Calculated properties

Compound; Case; Functional; Remark; Result
CCN(ads) on Pt(111); -; optB88-vdW//rev-vdW-DF2; the same calculation in rev-vdW-DF2 missed its lab check; ΔE_f (vs. CH4(g), NH3(g), H2(g)) 3.75 eV
interstitial H atom close to the interface of amorphous Al2O3 with single-layer MoS2; 0.4 Å into the monolayer MoS2 from interface 2, bonded to 1 O at charge +1, bonded to 1 Al at charge -1, Fermi level at the VBM of monolayer MoS2, against H2 molecules; HSE06+D3(BJ); "one site in one model; not converged with the cell's size; its depth differs with its charge; not checked against measurements"; E_form(q = -1) 1.89 eV